DFT results

We ran PET-MAD-S 1.6 (machine-learned potential) on trigonal VMoP2 (P3m1, #156) and found that its incompressibility is 189 GPa.

We ran LAK on tetragonal Li2CaZrAs4 (P4mm, #99) (+0.75% biaxial strain in the (110) plane) and found that its average volume per atom is 19.8 Å^3/atom.

When monoclinic UCd2O5 (C2/c, #15) (+3% biaxial strain in the (001) plane, other dimensions held) is calculated with DFT-r2SCAN, the softest optical mode frequency at q = 0 (negative if unstable) is 42.59 1/cm, the mean high-frequency relative permittivity is 4.479 and the polarization-averaged long-wavelength refractive index is 2.116.

When tetragonal CrGa3 (I4/mmm, #139) is calculated with PET-OMat-S (machine-learned potential) (remark: not the ground state), the softest optical mode frequency at q = 0 (negative if unstable) is 68.81 1/cm.